First-principles data

compound; symmetry; system; functional; ε_⊥ (normal to the (0001) plane) [%]
TaSe2 (tantalum diselenide); R-3m, rhombohedral; +3% biaxial strain in the (0001) plane; r2SCAN+D3(BJ); -1.224
FrKI2; R-3m, rhombohedral; -1.5% biaxial strain in the (0001) plane; r2SCAN; 1.690
TiTa4; R-3m, rhombohedral; -1.2% biaxial strain in the (0001) plane; r2SCAN; 1.237
InGa3AlN5; R3m, rhombohedral; +1.6% biaxial strain in the (0001) plane; HSE06; -0.708
cadmoselite (cadmium selenide); -; -0.5% biaxial strain in the (0001) plane; PBEsol; 0.453
In2GaAsSb2; P3m1, trigonal; -1.5% biaxial strain in the (0001) plane; r2SCAN; 0.824
GaAl2N3; P3m1, trigonal; -2% biaxial strain in the (0001) plane; r2SCAN; 0.766
ScAl3N4; P3m1, trigonal; -2% biaxial strain in the (0001) plane; r2SCAN; 1.376
Ga4Se3S; P63mc, hexagonal; -2.4% biaxial strain in the (0001) plane; r2SCAN+D3(BJ); 1.305
VNbMoP3; R3, rhombohedral; +1.6% biaxial strain in the (0001) plane; r2SCAN; -1.163
Sc2SiGeSe6; R3; -3% biaxial strain in the (0001) plane; r2SCAN+D3(BJ); 1.846
Pb4SnTe5; R-3m, rhombohedral; -3% biaxial strain in the (0001) plane; r2SCAN; 3.019
Mg3Zn2O5; R-3m; +0.8% biaxial strain in the (0001) plane; r2SCAN; -0.425
LuAl2Si2; P-3m1, trigonal; -0.8% biaxial strain in the (0001) plane; r2SCAN; 0.576
ZrSe2 (zirconium diselenide); R-3m, rhombohedral; +0.75% biaxial strain in the (0001) plane; HSE06+D3; -0.379
HfRuI6; P-31m, trigonal; -1.5% biaxial strain in the (0001) plane; HSE06+D3; 0.252